r2SCAN+rVV10 on r2SCAN geometries gives one impact of a neutral 35 eV Ar atom on amorphous SiO2 with 1.4 free OH per nm² (incident along the normal, on a line that passes 0.34 Å from O 0.6 Å below the top and 1.46 Å from Si 1.2 Å below the top, slab at 0 K, at the moment of the greatest force on the projectile) (remark: not checked against measurements; one trajectory, not a mean; a learned potential made the glass) a potential energy with respect to the substrate at rest and the projectile at infinite separation of 11.50 eV.

r2SCAN gives one impact of a neutral 50 eV Ar atom on surface obtained by adding 13.5 F atoms per nm² to pristine Si(100) with tilted dimers in p(2×2) order (incident at 30° from the normal, on a line that passes 1.53 Å from F 1.0 Å above the top and 1.74 Å from F 0.9 Å above the top, slab at 0 K, at the moment of the greatest force on the projectile) (remark: not checked against measurements; one trajectory, not a mean) a potential energy with respect to the substrate at rest and the projectile at infinite separation of 17.98 eV.

r2SCAN gives one impact of a neutral 50 eV Ar atom on monoclinic HfO<sub>2</sub>(-111) after fluorination to a coverage of 18.3 F/nm² (incident at 75° from the normal, on a line that passes 1.62 Å from F 0.6 Å above the top and 1.93 Å from F 1.8 Å above the top, slab at 0 K, at the moment of the greatest force on the projectile) (remark: not checked against measurements; one trajectory, not a mean) a potential energy with respect to the substrate at rest and the projectile at infinite separation of 8.03 eV.